Calculated properties

crystal & symmetry & functional & cell volume per atom [Å3/atom] \\
\hline
Li6MgAl2 & R-3m & r2SCAN & 17.2 \\